| Compound | Symmetry | Method | Result |
|---|---|---|---|
| Ta-W-Mo compound Ta₆W₅Mo | Immm, orthorhombic | r²SCAN | elastic stiffness constant C44 63.2 GPa; elastic stiffness constant C55 91.5 GPa; elastic stiffness constant C66 62.9 GPa |
| calcium palladium arsenide Ca₃Pd₇As₄ | C2/m, monoclinic | r²SCAN | ρ × λ (worst axis) 38.8 ×10⁻¹⁶ Ω m² |